According to r²SCAN, an O atom (bonded to 1 Ga and 2 Zn at 1.85 to 1.95 Å) in amorphous In-Ga-Zn oxide (In:Ga:Zn = 5:1:3) (defect-free, quenched sample 2) (remark: such values missed their lab check; a learned potential made the glass) has a quadrupole coupling C_Q of ¹⁷O of 4.50 MHz and a field-gradient asymmetry η of 0.52. According to ωB97M-V//ωB97X-D3(BJ), the abstraction SiH<sub>2</sub>I<sub>2</sub>(g) + Cl(g) → SiHI<sub>2</sub>(g) + HCl(g) has a reaction enthalpy at 298 K of -64.5 kJ/mol, a Gibbs energy of reaction at 100 °C and 1 bar of -76.0 kJ/mol, a Gibbs energy of reaction at 200 °C and 1 bar of -79.1 kJ/mol, a Gibbs energy of reaction at 300 °C and 1 bar of -82.0 kJ/mol and a Gibbs energy of reaction at 400 °C and 1 bar of -84.9 kJ/mol. According to ωB97M-V//ωB97X-D3(BJ), gaseous Fe(dmbd)(CO)2 (name: dicarbonyl(2,3-dimethylbutadiene)iron) (remark: not checked against measurements; a ground state's spin is unsure) has a vertical ionization energy of 7.20 eV, an adiabatic ionization energy of 6.45 eV and an adiabatic electron affinity of 1.43 eV. According to scalar-relativistic r2SCAN, a single gas-phase pair of neutral Ti and Os atoms (lowest electronic state found, head-on collision, by centre-of-mass energy) (remark: not checked against measurements; r2SCAN's free Ti atom has a configuration that isn't the lowest in CCSD(T); lacks spin-orbit coupling, which matters here) has a distance of closest approach (at 1 eV) of 1.515 Å, a distance of closest approach (at 3 eV) of 1.477 Å, a distance of closest approach (at 10 eV) of 1.387 Å, a distance of closest approach (at 30 eV) of 1.247 Å and a distance of closest approach (at 100 eV) of 1.043 Å. At the r2SCAN-D4//ωB97X-D3(BJ) level, the dissociation of gaseous CH<sub>3</sub>CHF into CHF and CH<sub>3</sub> (parent molecule: 1-fluoroethyl radical) (remark: not checked against measurements) shows a bond dissociation energy at 0 K of 3.88 eV. At the scalar-relativistic LDA level, a single gas-phase pair of neutral Co and Ba atoms (lowest electronic state found, relative to the separate atoms) (remark: not checked against measurements) shows an interaction energy (2.2 Å apart) of -3.233 eV. At the r2SCAN+rVV10 on r2SCAN geometries level, one excess Ru atom in hydrogenated a-Si with 10% H (Fermi level at mid-gap) (remark: not checked against measurements; a learned potential made the glass) shows a most stable charge state of 0.00 e. At the r2SCAN-D4//PBE0-D3(BJ) level, the gas-phase reaction Fe(Me-amd)3 + H2O → Fe(OH)(Me-amd)2 + HMe-amd (Me-amd: N,N'-dimethylacetamidinato) (remark: not checked against measurements; a ground state's spin is unsure) shows a reaction enthalpy at 298 K of 10.7 kJ/mol. According to HISS, a C dangling bond (backed by three C, a C on a Si site of the top layer) with P in place of the C near the interface of SiO2 on the polar faces of 4H-SiC (model 4) (1.1 Å into the 4H-SiC from interface 1, the Si face, (0001), of 4H-SiC against SiO2) (remark: one site in one model; shallow levels aren't counted) has a stable charge with the Fermi level at the VBM of 4H-SiC of 1 e and a stable charge with the Fermi level at the CBM of 4H-SiC of 0.00 e. At the PBE0-D3(BJ) level, the gas-phase reaction ZrI4 + H2S → ZrI3(SH) + HI (remark: not checked against measurements) shows a reaction enthalpy at 298 K of 52.7 kJ/mol and a reaction entropy at 298 K and 1 bar of 26 J/(mol K). At the r²SCAN level, the germanium-fluorine pair (Ge<sub>Si</sub>–F<sub>O</sub>) in alpha-quartz silicon(IV) oxide (P3<sub>2</sub>21, trigonal) (charge -1) shows a Bader charge of O (mean over 2 atoms 3.4 Å from the defect's centre) of -1.62 e, a Bader charge of Si (one atom 3.5 Å from the defect's centre) of 3.26 e, a Bader charge of O (one atom 3.5 Å from the defect's centre) of -1.62 e, a Bader charge of Si (one atom 3.6 Å from the defect's centre) of 3.25 e, a Bader charge of Si (one atom 3.7 Å from the defect's centre) of 3.25 e and a Bader charge of Si (one atom 3.9 Å from the defect's centre) of 3.26 e. According to transition-state theory on r2SCAN+rVV10, the reaction Si-H* + B2H6 → Si-B2H5* + H2 on Si(100)-(2×1) with H-Si-Si-H surface dimers (one H per dimer atom) (1.18 nm² cell, gas at 10 Pa) (remark: this method missed its lab check on sticking probabilities; a lower path may exist; other bonds change too) has a Arrhenius activation energy of the reaction from the adsorbed state (250 °C) of 1.34 eV, a log10 of the prefactor of the reaction from the adsorbed state in s⁻¹ (250 °C) of 12.5, a log10 of the rate constant of the reaction from the adsorbed state in s⁻¹ (250 °C) of -0.4, a log10 of the reverse rate constant in s⁻¹ (250 °C) of 12.1 and a log10 of the reaction probability per collision (250 °C) of -14.1. According to r2SCAN + T-matrix and Boltzmann transport, interstitial H in zinc-blende AlAs (F-43m) (charge +1, no free-carrier scattering, 1e20 defects/cm³) (remark: this method missed its lab check on dopants that give free carriers; the defect's scattering is probably a little low; rough, as an atom is too loosely held to be harmonic) has a reduction of the lattice thermal conductivity at 300 K of 65 % and an added thermal resistivity at 300 K of 18 m K/kW. According to HSE, an O atom (bonded to 2 Si at 1.61 Å with an angle of 143°; 5.2 Å into the amorphous SiO2 from the interface) in a stack of SiO<sub>2</sub>-on-Si<sub>3</sub>N<sub>4</sub> structure (remark: one small model of the interface) has an intrinsic-atomic-orbital (IAO) charge of O (ground state) of -0.93 e. At the r2SCAN+rVV10 level, a free-standing HfO<sub>2</sub> slab (parent phase: antipolar orthorhombic Pbca, orientation: (011), cation layers: 3) (indexed on a 10.0 × 5.2 × 5.0 Å cell, bare) (remark: not checked against measurements; the film left that phase as it relaxed, and what it became depends on the search; the k-mesh can miss a band edge) shows an ionisation energy (mean of both faces) of 7.15 eV, an electron affinity (mean of both faces) of 2.82 eV and a computed band gap (counting any surface states) of 4.33 eV. According to a collision-limit estimate on ωB97M(2)//PBE0-D3(BJ), the gas-phase reaction ZnMe(OMe) → ZnMe + OMe (remark: not checked against measurements) has a log10 of an upper bound on the high-pressure rate constant in s⁻¹ (200 °C) of -23.1, a log10 of an upper bound on the high-pressure rate constant in s⁻¹ (300 °C) of -16.0 and a log10 of an upper bound on the high-pressure rate constant in s⁻¹ (400 °C) of -11.0. According to r2SCAN-D4/SMD//B3LYP-D4, Si-H bond cleavage in Si(GeH<sub>3</sub>)(OH)<sub>2</sub>-H (SiGe cluster model) by aqueous OH⁻ (3 further explicit waters, etchant at 1 mol/L, associative path) (remark: this method missed its lab check) has a Gibbs energy of the reactant complex relative to the separated reactants (25 °C) of -18.1 kJ/mol, a Gibbs energy of the first transition state relative to the separated reactants (Si-O forms, 25 °C) of 32.2 kJ/mol, a Gibbs energy of the intermediate relative to the separated reactants (adduct, 25 °C) of 2.0 kJ/mol, a Gibbs energy of the second transition state relative to the separated reactants (Si-H breaks and H transfer, 25 °C) of 29.3 kJ/mol and a Gibbs energy of the product complex relative to the separated reactants (25 °C) of -106.4 kJ/mol. According to r2SCAN on HSE06 geometries, the gallium vacancy in monoclinic gallium sesquioxide (charge +1, spin 1, on the Ga site with 4 O at a mean 1.84 Å, about C1 symmetry, nucleus: Ga with 5 O at 1.88 to 2.05 Å, part of the defect, 3.5 Å from the atom with the most spin) (remark: a lower, rearranged state exists; the state is in doubt; the isotropic part lacks core polarization; in a test radical the isotropic part was over 25% off the all-electron value) has an isotropic ⁶⁹Ga hyperfine coupling a of -4.44 MHz and an axial ⁶⁹Ga hyperfine coupling b (A∥ = a + 2b) of 0.36 MHz. According to a collision-limit estimate on CCSD(T)//PBE0-D3(BJ), the gas-phase reaction Hf(NH2)4 → Hf(NH2)3 + NH2 (remark: not checked against measurements) has a log10 of an upper bound on the high-pressure rate constant in s⁻¹ (200 °C) of -30.5, a log10 of an upper bound on the high-pressure rate constant in s⁻¹ (300 °C) of -22.1 and a log10 of an upper bound on the high-pressure rate constant in s⁻¹ (400 °C) of -16.2. According to HSE06 on r2SCAN geometries, a Zn atom (neighbours O at 1.99, 2.02, 2.07, 2.10 and 2.21 Å; nearest metal Ga at 2.88 Å; 4.77 Å from the defect) at an O vacancy (charge +1; the missing O was bonded to 1 In, 1 Ga and 1 Zn; nearest metals Ga at 1.9 Å, Zn at 2.0 Å, In at 2.9 Å, Ga at 3.1 Å and Ga at 3.2 Å) in amorphous In-Ga-Zn oxide (In:Ga:Zn = 1:2:1) (remark: not checked against measurements; a learned potential made the glass; the isotropic part lacks core polarization; this form is never the stable one in HSE06) has an isotropic ⁶⁷Zn hyperfine coupling of 5.7 MHz, a principal ⁶⁷Zn hyperfine value (smallest in size) of 5.1 MHz, a principal ⁶⁷Zn hyperfine value (middle in size) of 5.2 MHz and a principal ⁶⁷Zn hyperfine value (largest in size) of 6.7 MHz. According to rev-vdW-DF2, Ni(CH<sub>2</sub>CHCH<sub>2</sub>)<sub>2</sub>* + H* → Ni(CH<sub>2</sub>CHCH<sub>2</sub>)* + CH<sub>3</sub>CHCH<sub>2</sub>* on NiSi(111) (Ni/Si termination) (remark: this method missed its lab check; a much lower path may exist) has an activation barrier from the separately adsorbed reactants of 1.50 eV. At the HSE06 on r2SCAN geometries level, the extrinsic-type stacking fault on the (111) plane of indium monophosphide (F-43m, cubic) (remark: not checked against measurements) shows a fault energy of 16.2 mJ/m². According to r²SCAN, PdSi(010) (MnP prototype) with randomly placed, subsequently annealed O atoms at an areal density of 8.0 per nm² (mean of 2 samples, 137 Å² surface cell) has a mean Pd-O bond length between added atoms and the substrate of 2.35 Å and a mean Si-O bond length between added atoms and the substrate of 1.65 Å. According to r²SCAN, a Zn atom (neighbours O at 1.93, 1.96 and 2.02 Å; nearest metal Zn at 2.99 Å; 2.16 Å from the defect) at an O vacancy (charge +1; the missing O was bonded to 1 In, 1 Ga and 2 Zn; nearest metals Ga at 1.8 Å, Zn at 2.2 Å, In at 2.5 Å, Zn at 2.6 Å and Zn at 3.2 Å) in amorphous indium gallium zinc oxide with an atomic ratio of In:Ga:Zn = 1:1:4 (remark: a learned potential made the glass; this form is never the stable one in HSE06) has a net s spin on the atom (in its PAW sphere) of 0.020 electrons, a net p spin on the atom (in its PAW sphere) of 0.020 electrons and a net d spin on the atom (in its PAW sphere) of 0.006 electrons.